DFT results

r²SCAN with HSE06 band edges gives the point defect Ag<sub>Ti</sub> in rhombohedral BaO<sub>3</sub>Ti (at the chemical-potential limit giving the lowest formation energy, Δμ(Ag) = 0 eV, Δμ(Ti) = -8.9 eV (elemental references)) (remark: not checked against measurements) a ΔE<sub>f</sub>(q = +1) with the Fermi energy at the VBM of 1.64 eV, a ΔE<sub>f</sub>(q = 0) with the Fermi energy at the VBM of 2.65 eV, a ΔE<sub>f</sub>(q = -1) with the Fermi energy at the VBM of 3.72 eV, a ΔE<sub>f</sub>(q = -2) with the Fermi energy at the VBM of 5.39 eV, a ΔE<sub>f</sub>(q = -3) with the Fermi energy at the VBM of 7.56 eV and an energy of defect formation with the Fermi level at the gap centre of 1.43 eV. r²SCAN with HSE06 band edges gives the point defect Cr<sub>i</sub> in zinc-blende SZn (at the chemical-potential limit giving the lowest formation energy, Δμ(Cr) = -0.06 eV (elemental reference)) (remark: a lower state may be missing; not checked against measurements) a ΔE<sub>f</sub>(q = +2) with the Fermi energy at the VBM of -0.58 eV, a ΔE<sub>f</sub>(q = +1) with the Fermi energy at the VBM of 0.34 eV, a ΔE<sub>f</sub>(q = 0) with the Fermi energy at the VBM of 3.57 eV and an energy of defect formation with the Fermi level at the gap centre of 2.03 eV. r²SCAN with HSE06 band edges predicts that interstitial Pd in Ga3AlP4 in P-43m (an ordered alloy, in the growth that favours it most, with chemical potentials relative to the elements of -0.74 eV for Pd) (remark: a lower state may be missing; the defect may not keep this charge in a larger cell; an unsure finite-size correction; not checked against measurements) has a ΔE<sub>f</sub>(q = +3) with the Fermi energy at the VBM of 2.78 eV. r²SCAN with HSE06 band edges gives the point defect Mg<sub>i</sub> in ordered In<sub>0.25</sub>Al<sub>0.75</sub>P in P-43m, #215 (ordered phase of the alloy, optimal growth conditions for incorporation, Mg chemical potential -0.87 eV relative to its elemental reference) (remark: a lower state may be missing; not checked against measurements) a ΔE<sub>f</sub>(q = +2) with the Fermi energy at the VBM of -0.49 eV, a ΔE<sub>f</sub>(q = +1) with the Fermi energy at the VBM of 1.71 eV and an energy of defect formation with the Fermi level at the gap centre of 1.91 eV. r²SCAN+rVV10 with HSE06 band edges gives the point defect Se<sub>Te</sub> in TeZn (at the chemical-potential limit giving the lowest formation energy, Δμ(Se) = -0.59 eV, Δμ(Te) = 0 eV (elemental references)) (remark: the defect may not keep this charge in a larger cell; not checked against measurements) a ΔE<sub>f</sub>(q = -1) with the Fermi energy at the VBM of 3.13 eV. r²SCAN with HSE06 band edges + a hydrogenic model with r²SCAN's band mass predicts that Se on As's site in Ga7AlAs8 in F-43m (an ordered alloy, on the 16e site with 1 Al + 3 Ga neighbours at a mean 2.45 Å, in the growth that favours it most, with chemical potentials relative to the elements of -1.45 eV for Se and -0.9 eV for As) (remark: not checked against measurements) has a ΔE<sub>f</sub>(q = 0) with the Fermi energy at the VBM of 1.13 eV. r²SCAN with HSE06 band edges predicts that interstitial K in Dy2O3 in Ia-3 (in the growth that favours it most, with chemical potentials relative to the elements of 0 eV for K) (remark: a lower state may be missing; the guest's 4f shell is frozen; not checked against measurements) has a ΔE<sub>f</sub>(q = +1) with the Fermi energy at the VBM of -0.61 eV, a ΔE<sub>f</sub>(q = -1) with the Fermi energy at the VBM of 9.35 eV and an energy of defect formation with the Fermi level at the gap centre of 2.12 eV. r²SCAN with HSE06 band edges gives Ru on Zn's site in MgZn7Se8 in F-43m (an ordered alloy, on the 4b site with 4 Se neighbours at a mean 2.47 Å, in the growth that favours it most, with chemical potentials relative to the elements of 0 eV for Ru and -0.92 eV for Zn) (remark: not checked against measurements) a ΔE<sub>f</sub>(q = +2) with the Fermi energy at the VBM of 0.72 eV, a ΔE<sub>f</sub>(q = +1) with the Fermi energy at the VBM of 1.32 eV, a ΔE<sub>f</sub>(q = 0) with the Fermi energy at the VBM of 2.39 eV, a ΔE<sub>f</sub>(q = -1) with the Fermi energy at the VBM of 4.25 eV and an energy of defect formation with the Fermi level at the gap centre of 2.39 eV. r²SCAN with HSE06 band edges predicts that the point defect Ag<sub>i</sub> in ordered AlSb<sub>0.125</sub>As<sub>0.875</sub> in F-43m, #216 (ordered phase of the alloy, optimal growth conditions for incorporation, Ag chemical potential 0 eV relative to its elemental reference) (remark: a lower state may be missing; not checked against measurements) has a ΔE<sub>f</sub>(q = +1) with the Fermi energy at the VBM of 0.87 eV, a ΔE<sub>f</sub>(q = -1) with the Fermi energy at the VBM of 4.33 eV and an energy of defect formation with the Fermi level at the gap centre of 1.69 eV. r²SCAN with HSE06 band edges gives substitutional vanadium on the Hf site in tetragonal HfO<sub>2</sub> (at the chemical-potential limit giving the lowest formation energy, Δμ(V) = -3.78 eV, Δμ(Hf) = -7.12 eV (elemental references)) (remark: not converged with the cell's size; not checked against measurements) a ΔE<sub>f</sub>(q = -3) with the Fermi energy at the VBM of 14.03 eV. r²SCAN with HSE06 band edges predicts that the point defect Mg<sub>i</sub> in ordered Ga<sub>0.25</sub>Al<sub>0.75</sub>P in P-43m, #215 (ordered phase of the alloy, optimal growth conditions for incorporation, Mg chemical potential -0.67 eV relative to its elemental reference) (remark: a lower state may be missing; not checked against measurements) has a ΔE<sub>f</sub>(q = +2) with the Fermi energy at the VBM of -0.45 eV, a ΔE<sub>f</sub>(q = +1) with the Fermi energy at the VBM of 1.60 eV, a ΔE<sub>f</sub>(q = 0) with the Fermi energy at the VBM of 3.19 eV and an energy of defect formation with the Fermi level at the gap centre of 1.85 eV. r²SCAN with HSE06 band edges predicts that the point defect Ba<sub>Zn</sub> in ordered ZnSe<sub>0.25</sub>S<sub>0.75</sub> in P-43m, #215 (ordered alloy, under the most favorable growth conditions for the defect, Δμ_Ba = -4.69 eV and Δμ_Zn = -1.62 eV relative to the elemental phases) (remark: not converged with the cell's size; not checked against measurements) has a ΔE<sub>f</sub>(q = 0) with the Fermi energy at the VBM of 2.42 eV and a ΔE<sub>f</sub>(q = -1) with the Fermi energy at the VBM of 6.42 eV. r²SCAN+rVV10 with HSE06 band edges gives interstitial Au in Al4Sb3As in P-43m (an ordered alloy, in the growth that favours it most, with chemical potentials relative to the elements of -0.42 eV for Au) (remark: a lower state may be missing; not checked against measurements) a ΔE<sub>f</sub>(q = +1) with the Fermi energy at the VBM of 1.06 eV and a ΔE<sub>f</sub>(q = -1) with the Fermi energy at the VBM of 3.16 eV. r²SCAN+rVV10 with HSE06 band edges gives the point defect C<sub>Pb</sub> in clausthalite (PbSe) (at the chemical-potential limit giving the lowest formation energy, Δμ(C) = 0 eV, Δμ(Pb) = -1.33 eV (elemental references)) (remark: not checked against measurements) a ΔE<sub>f</sub>(q = +2) with the Fermi energy at the VBM of 3.44 eV and an energy of defect formation with the Fermi level at the gap centre of 4.16 eV. r²SCAN+rVV10 with HSE06 band edges gives Ni on Cd's site in zinc-blende CdTe in F-43m (in the growth that favours it most, with chemical potentials relative to the elements of -0.01 eV for Ni and -0.63 eV for Cd) (remark: not checked against measurements) a ΔE<sub>f</sub>(q = 0) with the Fermi energy at the VBM of 0.86 eV, a ΔE<sub>f</sub>(q = -1) with the Fermi energy at the VBM of 2.02 eV, a ΔE<sub>f</sub>(q = -2) with the Fermi energy at the VBM of 4.16 eV and an energy of defect formation with the Fermi level at the gap centre of 0.86 eV. r²SCAN with HSE06 band edges predicts that the point defect Au<sub>i</sub> in ordered Mg<sub>0.5</sub>Zn<sub>0.5</sub>O in Pmc2<sub>1</sub>, #26 (ordered phase of the alloy, optimal growth conditions for incorporation, Au chemical potential 0 eV relative to its elemental reference) (remark: a lower state may be missing; the defect may not keep this charge in a larger cell; an unsure finite-size correction; not checked against measurements) has a ΔE<sub>f</sub>(q = +3) with the Fermi energy at the VBM of 1.36 eV.